Relaxed structures from a DFT study of a free-standing (100) film of 7 cation layers cut from rock salt (Fm-3m) MgO; 3×3 cell, bare, doped with 1 Be for Mg per 79 Å² cell

They can include metastable forms, forms that only their symmetry keeps from distorting, and reference structures, such as a clean host or a free molecule. Many lattices were held, and may come from another functional. Learned potentials proposed many of the starting structures, and made any amorphous part.

A film (1 Be, 62 Mg and 63 O atoms), relaxed in r2SCAN+rVV10:
126
Lattice="8.8817 0 0 0 8.8817 0 0 0 26.6" pbc="T T F"
O 0.002 0.012 6.986
O 2.963 0.012 6.986
O 5.923 0.012 6.985
Mg 1.483 1.492 7.029
Mg 4.443 1.492 7.029
Mg 7.404 1.492 7.028
O 0.002 2.972 6.986
O 2.963 2.972 6.986
O 5.923 2.972 6.985
Mg 1.483 4.453 7.029
Mg 4.443 4.453 7.029
Mg 7.404 4.453 7.029
O 0.002 5.933 6.986
O 2.963 5.933 6.986
O 5.923 5.933 6.986
Mg 1.483 7.413 7.029
Mg 4.443 7.413 7.029
Mg 7.404 7.413 7.029
Mg 0.002 0.012 9.1
Mg 2.963 0.012 9.101
Mg 5.923 0.012 9.1
O 1.483 1.493 9.107
O 4.443 1.493 9.107
O 7.404 1.493 9.107
Mg 0.002 2.973 9.1
Mg 2.963 2.973 9.101
Mg 5.923 2.973 9.1
O 1.483 4.453 9.107
O 4.443 4.453 9.107
O 7.403 4.453 9.107
Mg 0.002 5.933 9.101
Mg 2.963 5.933 9.101
Mg 5.923 5.933 9.1
O 1.483 7.414 9.107
O 4.443 7.414 9.107
O 7.403 7.414 9.107
O 0.002 0.014 11.197
O 2.964 0.014 11.198
O 5.924 0.014 11.198
Mg 1.483 1.494 11.198
Mg 4.444 1.494 11.2
Mg 7.403 1.494 11.198
O 0.002 2.974 11.197
O 2.964 2.974 11.198
O 5.923 2.974 11.198
Mg 1.482 4.454 11.199
Mg 4.444 4.454 11.199
Mg 7.402 4.454 11.199
O 0.001 5.935 11.198
O 2.964 5.935 11.199
O 5.923 5.935 11.198
Mg 1.482 7.415 11.199
Mg 4.444 7.416 11.199
Mg 7.402 7.415 11.199
Mg 0.001 0.015 13.288
Mg 2.966 0.016 13.293
Mg 5.924 0.017 13.295
O 1.483 1.496 13.29
O 4.447 1.496 13.296
O 7.404 1.496 13.292
Mg 0.001 2.976 13.288
Mg 2.966 2.975 13.292
Mg 5.923 2.975 13.295
O 1.48 4.455 13.29
O 4.445 4.454 13.294
O 7.401 4.455 13.293
Mg 2.964 5.936 13.291
Mg 5.921 5.937 13.293
Mg 8.88 5.936 13.292
O 1.48 7.418 13.29
O 4.445 7.419 13.294
O 7.401 7.418 13.293
O 2.964 0.017 15.382
O 5.936 0.029 15.407
O 8.879 0.024 15.383
Mg 1.496 1.498 15.378
Mg 4.451 1.498 15.401
Mg 7.402 1.498 15.381
O 2.963 2.98 15.382
O 5.936 2.968 15.407
O 8.878 2.973 15.383
Mg 1.484 4.465 15.377
Mg 4.443 4.457 15.393
Mg 7.392 4.462 15.389
O 2.954 5.939 15.377
O 5.919 5.939 15.384
O 8.879 5.939 15.384
Mg 1.484 7.414 15.378
Mg 4.443 7.421 15.393
Mg 7.393 7.416 15.389
Mg 0.024 3.014 17.434
Mg 0.024 8.87 17.434
Mg 2.976 0.024 17.49
Mg 5.918 0.018 17.545
O 1.495 1.501 17.453
O 4.452 1.501 17.485
Mg 2.976 2.979 17.49
Mg 5.918 2.984 17.545
O 1.467 4.465 17.475
O 4.419 4.471 17.461
O 7.401 4.46 17.473
Mg 2.955 5.942 17.474
Mg 5.906 5.942 17.495
Mg 8.856 5.942 17.495
O 1.467 7.419 17.475
O 4.419 7.414 17.461
O 7.401 7.424 17.473
O 7.454 1.501 17.602
Be 7.946 1.502 19.195
O 8.808 0.151 19.513
Mg 1.555 1.503 19.542
O 8.808 2.853 19.513
Mg 1.471 4.471 19.541
Mg 1.471 7.416 19.542
O 2.915 0.009 19.6
Mg 4.556 1.503 19.596
O 2.915 2.997 19.6
O 5.834 3.065 19.585
Mg 7.327 4.418 19.567
Mg 4.411 4.475 19.562
O 2.931 5.944 19.59
O 5.899 5.944 19.586
O 8.864 5.943 19.615
Mg 4.412 7.414 19.562
Mg 7.327 7.47 19.567
O 5.835 8.824 19.584

A film (1 Be, 62 Mg and 63 O atoms), relaxed in r2SCAN+rVV10:
126
Lattice="8.8817 0 0 0 8.8817 0 0 0 26.6" pbc="T T F"
O 0.001 0.004 6.984
O 2.962 0.004 6.984
O 5.922 0.004 6.984
Mg 1.481 1.484 7.027
Mg 4.442 1.484 7.027
Mg 7.403 1.484 7.027
O 0.001 2.964 6.984
O 2.962 2.964 6.984
O 5.922 2.964 6.984
Mg 1.481 4.445 7.027
Mg 4.442 4.445 7.027
Mg 7.403 4.445 7.027
O 0.001 5.925 6.984
O 2.962 5.925 6.984
O 5.922 5.925 6.984
Mg 1.481 7.405 7.027
Mg 4.442 7.405 7.027
Mg 7.403 7.405 7.027
Mg 0.001 0.004 9.098
Mg 2.961 0.004 9.098
Mg 5.922 0.003 9.098
O 1.481 1.484 9.104
O 4.442 1.483 9.104
O 7.403 1.483 9.104
Mg 0.001 2.964 9.097
Mg 2.961 2.964 9.097
Mg 5.922 2.964 9.097
O 1.481 4.444 9.104
O 4.442 4.444 9.103
O 7.403 4.444 9.103
Mg 0.001 5.925 9.098
Mg 2.961 5.925 9.097
Mg 5.922 5.925 9.097
O 1.481 7.405 9.104
O 4.441 7.405 9.104
O 7.403 7.405 9.104
O 0.003 0.004 11.194
O 2.96 0.004 11.194
O 5.922 0.004 11.193
Mg 1.482 1.484 11.195
Mg 4.442 1.483 11.194
Mg 7.403 1.483 11.194
O 0.002 2.964 11.192
O 2.961 2.964 11.192
O 5.922 2.962 11.191
Mg 1.481 4.444 11.194
Mg 4.442 4.444 11.192
Mg 7.403 4.444 11.192
O 0.002 5.924 11.193
O 2.961 5.924 11.192
O 5.922 5.924 11.19
Mg 1.481 7.405 11.194
Mg 4.441 7.405 11.194
Mg 7.403 7.405 11.194
Mg 2.966 -0.001 13.288
Mg 8.88 -0.001 13.288
O 1.482 1.492 13.29
O 4.442 1.486 13.286
O 7.403 1.486 13.286
Mg 2.966 2.969 13.284
Mg 5.923 2.963 13.28
Mg 8.88 2.968 13.284
O 1.482 4.444 13.29
O 4.44 4.439 13.278
O 7.406 4.439 13.278
Mg 2.966 5.926 13.285
Mg 5.923 5.928 13.276
Mg 8.879 5.926 13.285
O 1.482 7.402 13.288
O 4.439 7.406 13.283
O 7.407 7.406 13.283
Mg 5.923 8.877 13.287
O 5.923 5.913 15.329
O 0.007 0.012 15.372
O 2.958 0.012 15.372
O 5.923 0.004 15.378
Mg 1.483 1.485 15.365
Mg 4.443 1.476 15.368
Mg 7.403 1.476 15.368
O 2.975 2.98 15.399
O 5.923 2.958 15.384
O 8.872 2.98 15.399
Mg 1.482 4.453 15.375
Mg 4.476 4.472 15.369
Mg 7.37 4.472 15.369
O 0 5.917 15.386
O 2.964 5.917 15.386
Mg 1.482 7.408 15.372
Mg 4.472 7.374 15.407
Mg 7.374 7.374 15.407
Mg 0.009 0.008 17.455
Mg 2.957 0.008 17.455
O 1.483 1.489 17.466
O 4.441 1.495 17.473
O 7.406 1.495 17.473
Mg 5.924 2.898 17.462
Mg 0.008 2.954 17.464
Mg 2.957 2.954 17.464
O 1.483 4.449 17.472
O 4.564 4.508 17.494
O 7.284 4.508 17.494
Mg 2.99 5.957 17.459
Mg 8.857 5.957 17.459
O 1.483 7.405 17.473
O 4.39 7.447 17.457
O 7.458 7.447 17.457
Mg 5.924 8.808 17.451
Be 5.924 5.454 17.766
O 5.924 5.857 19.378
Mg 1.483 1.474 19.538
Mg 4.444 1.451 19.54
Mg 7.404 1.451 19.54
Mg 1.483 4.451 19.527
Mg 1.483 7.41 19.541
Mg 4.44 7.394 19.458
Mg 7.407 7.394 19.458
O 0.007 0.005 19.593
O 2.958 0.005 19.593
O 5.924 2.944 19.616
O 0.002 2.964 19.573
O 2.964 2.964 19.572
Mg 4.414 4.404 19.565
Mg 7.433 4.404 19.565
O 2.977 5.911 19.595
O 8.871 5.911 19.595
O 5.924 8.844 19.585

A film (1 Be, 62 Mg and 63 O atoms), relaxed in r2SCAN+rVV10:
126
Lattice="8.8817 0 0 0 8.8817 0 0 0 26.6" pbc="T T F"
O 0.004 0 6.978
O 2.964 0 6.978
O 5.925 0 6.978
Mg 1.484 1.48 7.021
Mg 4.445 1.48 7.021
Mg 7.405 1.48 7.021
O 0.004 2.96 6.978
O 2.964 2.96 6.978
O 5.925 2.96 6.978
Mg 1.484 4.441 7.021
Mg 4.445 4.441 7.021
Mg 7.405 4.441 7.021
O 0.004 5.921 6.978
O 2.965 5.921 6.978
O 5.925 5.921 6.978
Mg 1.484 7.401 7.021
Mg 4.445 7.401 7.021
Mg 7.405 7.401 7.021
Mg 5.925 -0.001 9.093
O 1.484 1.479 9.1
O 4.445 1.479 9.099
O 7.406 1.479 9.1
Mg 0.004 2.96 9.093
Mg 2.964 2.96 9.092
Mg 5.925 2.96 9.092
O 1.484 4.441 9.1
O 4.445 4.441 9.099
O 7.406 4.441 9.1
Mg 0.004 5.921 9.093
Mg 2.964 5.921 9.093
Mg 5.925 5.921 9.093
O 1.484 7.401 9.1
O 4.445 7.401 9.1
O 7.406 7.401 9.1
Mg 0.004 8.881 9.093
Mg 2.964 8.881 9.093
Mg 1.484 1.479 11.192
Mg 4.445 1.479 11.189
Mg 7.406 1.479 11.192
O 0.005 2.96 11.191
O 2.964 2.96 11.189
O 5.925 2.96 11.187
Mg 1.484 4.441 11.192
Mg 4.445 4.441 11.189
Mg 7.406 4.441 11.192
O 0.006 5.922 11.193
O 2.965 5.921 11.191
O 5.925 5.922 11.191
Mg 1.485 7.401 11.194
Mg 4.445 7.401 11.192
Mg 7.406 7.401 11.193
O 0.006 8.88 11.193
O 2.965 8.88 11.191
O 5.925 8.88 11.191
Mg 0.001 0.003 13.289
Mg 2.97 0.003 13.285
Mg 5.928 0.003 13.286
O 1.487 1.479 13.287
O 4.441 1.476 13.278
O 7.408 1.476 13.284
Mg 2.965 2.96 13.28
Mg 5.93 2.96 13.277
Mg 8.879 2.96 13.288
O 1.487 4.44 13.287
O 4.441 4.443 13.278
O 7.408 4.444 13.284
Mg 0.001 5.917 13.289
Mg 2.97 5.917 13.285
Mg 5.928 5.916 13.286
O 1.494 7.4 13.291
O 4.446 7.4 13.291
O 7.404 7.401 13.289
O 5.916 2.959 15.33
O 2.982 0.011 15.402
O 5.919 0.001 15.389
Mg 1.478 1.48 15.371
Mg 4.474 1.512 15.372
Mg 7.376 1.508 15.411
O 0.006 2.959 15.381
O 2.961 2.959 15.387
Mg 1.478 4.439 15.371
Mg 4.474 4.407 15.372
Mg 7.376 4.41 15.41
O 0.014 5.925 15.375
O 2.982 5.908 15.402
O 5.919 5.918 15.389
Mg 1.487 7.4 15.369
Mg 4.455 7.4 15.378
Mg 7.41 7.4 15.376
O 0.014 8.876 15.375
Mg 5.96 0.026 17.464
O 7.45 1.426 17.462
O 1.498 1.477 17.478
O 4.511 1.599 17.499
Mg 2.901 2.959 17.467
Mg 8.81 2.959 17.456
O 4.512 4.319 17.499
O 1.498 4.441 17.478
O 7.45 4.493 17.462
Mg 0.011 5.926 17.46
Mg 2.957 5.925 17.468
Mg 5.96 5.892 17.464
O 1.492 7.4 17.471
O 4.452 7.4 17.477
O 7.408 7.4 17.478
Mg 0.011 8.874 17.46
Mg 2.957 8.875 17.468
Be 5.458 2.959 17.772
O 5.86 2.959 19.384
Mg 1.455 1.479 19.546
Mg 7.397 1.476 19.465
Mg 1.455 4.439 19.546
Mg 7.397 4.442 19.464
Mg 1.477 7.4 19.544
Mg 4.454 7.4 19.533
Mg 7.413 7.4 19.547
O 5.914 0.012 19.601
Mg 4.407 1.45 19.571
O 2.948 2.959 19.622
O 8.848 2.959 19.591
Mg 4.407 4.469 19.57
O 0.008 5.924 19.599
O 2.967 5.919 19.578
O 5.914 5.906 19.601
O 0.008 8.875 19.599
O 2.967 8.881 19.578

A film (1 Be, 62 Mg and 63 O atoms), relaxed in r2SCAN+rVV10:
126
Lattice="8.8817 0 0 0 8.8817 0 0 0 26.8" pbc="T T F"
O 0.002 2.952 7.015
O 2.962 2.952 7.014
O 5.923 2.952 7.015
O 0.002 5.912 7.014
O 2.962 5.912 7.014
O 5.923 5.912 7.014
O 0.002 8.873 7.015
O 2.962 8.873 7.014
O 5.923 8.873 7.015
Mg 1.482 1.471 7.058
Mg 4.442 1.471 7.058
Mg 7.404 1.471 7.059
Mg 1.482 4.432 7.058
Mg 4.443 4.432 7.058
Mg 7.404 4.432 7.058
Mg 1.482 7.393 7.058
Mg 4.443 7.393 7.058
Mg 7.404 7.393 7.058
O 1.482 1.472 9.137
O 4.442 1.472 9.136
O 7.404 1.472 9.138
Mg 0.002 2.952 9.13
Mg 2.961 2.952 9.129
Mg 5.923 2.952 9.13
O 1.482 4.432 9.136
O 4.442 4.432 9.135
O 7.404 4.432 9.137
Mg 0.002 5.913 9.13
Mg 2.962 5.913 9.128
Mg 5.923 5.913 9.129
O 1.482 7.392 9.136
O 4.442 7.393 9.135
O 7.404 7.393 9.137
Mg 0.002 8.873 9.131
Mg 2.961 8.873 9.13
Mg 5.923 8.873 9.13
Mg 1.48 1.472 11.229
Mg 4.44 1.472 11.228
Mg 7.404 1.472 11.229
O 0.003 2.954 11.229
O 2.961 2.953 11.227
O 5.921 2.952 11.225
Mg 1.482 4.433 11.23
Mg 4.442 4.432 11.225
Mg 7.405 4.433 11.229
O 0.005 5.912 11.229
O 2.962 5.912 11.225
O 5.922 5.912 11.225
Mg 1.482 7.392 11.23
Mg 4.442 7.393 11.225
Mg 7.405 7.393 11.229
O 0.003 8.87 11.229
O 2.961 8.871 11.227
O 5.921 8.871 11.225
O 1.479 1.47 13.317
O 4.44 1.469 13.318
O 7.396 1.47 13.317
Mg 2.954 2.948 13.323
Mg 5.924 2.946 13.316
Mg 0.002 2.952 13.328
O 1.495 4.441 13.337
O 4.436 4.437 13.32
O 7.402 4.429 13.316
Mg 0.007 5.91 13.331
Mg 2.961 5.91 13.312
Mg 5.932 5.91 13.316
O 1.495 7.379 13.337
O 4.436 7.384 13.32
O 7.402 7.392 13.316
Mg 0.002 8.869 13.328
Mg 2.954 8.873 13.323
Mg 5.924 8.875 13.316
Mg 1.469 1.468 15.42
Mg 4.425 1.467 15.418
Mg 7.399 1.468 15.415
O 8.869 2.944 15.401
O 2.961 2.952 15.406
O 5.909 2.95 15.415
Mg 4.462 4.402 15.378
Mg 7.41 4.43 15.416
O 0.008 5.908 15.408
O 5.924 5.908 15.399
Mg 4.461 7.414 15.378
Mg 7.41 7.387 15.416
O 2.961 8.864 15.406
O 5.909 8.866 15.415
O 8.869 8.873 15.401
Mg 1.478 4.426 15.461
O 3.005 5.907 15.538
Mg 1.477 7.39 15.461
Be 3.404 5.906 17.16
O 1.461 1.465 17.49
O 4.425 1.465 17.483
O 7.383 1.465 17.493
Mg 5.916 2.938 17.513
Mg 8.866 2.944 17.52
Mg 2.911 2.974 17.512
O 1.433 4.386 17.494
O 7.372 4.42 17.488
O 4.34 4.559 17.461
Mg 0.061 5.906 17.515
Mg 5.965 5.906 17.517
O 4.34 7.253 17.461
O 1.433 7.425 17.493
O 7.372 7.392 17.488
Mg 2.911 8.838 17.512
Mg 5.916 8.874 17.512
Mg 8.866 8.868 17.519
Mg 1.501 4.463 19.548
Mg 1.502 7.345 19.547
Mg 1.458 1.463 19.576
Mg 4.41 1.463 19.561
Mg 7.384 1.463 19.579
O 2.95 2.943 19.593
O 8.855 2.94 19.622
O 5.884 2.957 19.586
Mg 7.396 4.427 19.576
Mg 4.386 4.465 19.594
O 5.913 5.905 19.599
O 8.863 5.905 19.599
Mg 4.386 7.344 19.593
Mg 7.396 7.383 19.576
O 2.95 8.865 19.593
O 5.884 8.852 19.585
O 8.855 8.869 19.622
O 2.954 5.904 19.786

A film (1 Be, 62 Mg and 63 O atoms), relaxed in r2SCAN+rVV10:
126
Lattice="8.8817 0 0 0 8.8817 0 0 0 26.6" pbc="T T F"
O 0.001 0 6.993
O 2.965 0 7.003
O 5.922 0 6.994
Mg 1.483 1.48 7.041
Mg 4.442 1.48 7.045
Mg 7.402 1.481 7.035
O 2.963 2.959 7.001
O 5.92 2.959 6.998
O 8.881 2.96 6.994
Mg 1.482 4.441 7.042
Mg 4.44 4.441 7.043
Mg 7.4 4.441 7.04
O 2.963 5.923 7.001
O 5.92 5.923 6.998
O 8.881 5.922 6.994
Mg 1.483 7.402 7.041
Mg 4.442 7.402 7.045
Mg 7.402 7.401 7.035
Mg 0.009 0 9.107
Mg 2.966 0 9.124
Mg 5.922 0 9.103
O 1.48 1.482 9.115
O 4.456 1.469 9.137
O 7.396 1.473 9.118
Mg 0.002 2.964 9.107
Mg 2.962 2.959 9.12
Mg 5.916 2.962 9.115
O 1.474 4.441 9.115
O 4.44 4.441 9.116
O 7.401 4.441 9.116
Mg 0.002 5.918 9.107
Mg 2.962 5.923 9.12
Mg 5.916 5.92 9.115
O 1.48 7.401 9.115
O 4.456 7.414 9.137
O 7.396 7.409 9.118
O 0.005 0 11.194
O 2.969 0 11.204
Mg 1.489 1.479 11.213
Mg 7.42 1.502 11.18
O 2.949 2.966 11.196
O 5.924 2.957 11.201
O 8.871 2.958 11.21
Mg 1.479 4.441 11.21
Mg 4.432 4.441 11.216
Mg 7.388 4.441 11.215
O 2.949 5.917 11.196
O 5.924 5.926 11.201
O 8.871 5.925 11.21
Mg 1.489 7.403 11.213
Mg 7.42 7.381 11.18
O 5.965 0 11.349
Mg 4.441 1.481 11.26
Mg 4.441 7.402 11.26
Be 6.359 0.001 12.997
Mg 0.048 0.001 13.305
Mg 3.026 0 13.307
O 7.313 1.356 13.26
O 1.455 1.485 13.29
O 4.393 1.526 13.29
Mg 5.876 2.933 13.303
Mg 2.948 2.964 13.309
Mg 8.881 2.968 13.302
O 1.466 4.441 13.292
O 4.428 4.441 13.29
O 7.39 4.441 13.287
Mg 2.948 5.919 13.309
Mg 8.881 5.915 13.302
Mg 5.877 5.95 13.303
O 1.455 7.397 13.29
O 4.393 7.357 13.29
O 7.313 7.527 13.26
O 2.95 0.001 15.383
O 5.92 0.001 15.438
O 8.874 0.001 15.379
Mg 7.361 1.447 15.392
Mg 1.477 1.48 15.392
Mg 4.461 1.45 15.351
O 8.854 2.948 15.364
O 2.943 2.964 15.39
O 5.917 2.958 15.376
Mg 1.469 4.441 15.394
Mg 4.428 4.441 15.389
Mg 7.382 4.441 15.386
O 2.943 5.919 15.39
O 5.917 5.925 15.376
O 8.854 5.934 15.364
Mg 1.477 7.403 15.392
Mg 4.461 7.433 15.351
Mg 7.361 7.436 15.391
Mg 2.959 0 17.482
Mg 5.908 0 17.494
Mg 8.872 0.001 17.49
O 1.468 1.48 17.475
O 4.43 1.484 17.48
O 7.396 1.483 17.485
Mg 2.955 2.957 17.48
Mg 5.91 2.956 17.484
Mg 8.867 2.957 17.484
O 1.462 4.441 17.47
O 4.434 4.441 17.473
O 7.391 4.441 17.471
Mg 2.955 5.926 17.48
Mg 5.909 5.926 17.484
Mg 8.866 5.926 17.484
O 1.468 7.402 17.475
O 4.429 7.398 17.48
O 7.396 7.399 17.485
O 2.95 0 19.599
O 5.912 0 19.607
O 8.874 0 19.604
Mg 1.472 1.481 19.556
Mg 4.431 1.482 19.557
Mg 7.393 1.481 19.561
O 2.95 2.963 19.596
O 5.911 2.962 19.6
O 8.872 2.962 19.599
Mg 1.47 4.441 19.552
Mg 4.431 4.441 19.554
Mg 7.391 4.441 19.555
O 2.95 5.92 19.596
O 5.911 5.92 19.6
O 8.872 5.921 19.599
Mg 1.472 7.401 19.556
Mg 4.431 7.401 19.557
Mg 7.393 7.401 19.561
